We ran DFT-PBEsol on the band of the O-H stretch of OH bonded to two Al (the lower in wavenumber of 2 such; 2 modes per cell) at the reacting site before the step O-H* + HfCl4 → O-HfCl3* + HCl on hydroxyl-covered (0001) face of alpha-Al2O3 with 15.3 bridged OH groups/nm² (cell covering 1.4 square nanometres) (remark: such values missed their lab check in r2SCAN+rVV10) and found that its intensity-weighted ⟨ν̃_harm⟩ is 3674 cm-1. We ran RPBE//rev-vdW-DF2 on the reaction SiN(CH3)2* + H* → HN(CH3)2* + Si* on Si-terminated hexagonal MoSi2(10-11) (remark: not checked against measurements) and found that its reaction energy E_rxn, non-interacting separate adsorbates is 0.34 eV.